Simulation summary

With PBEsol, we obtain for Mn6PtNi in P4/mmm a net magnetic moment of 0.30 μB/atom.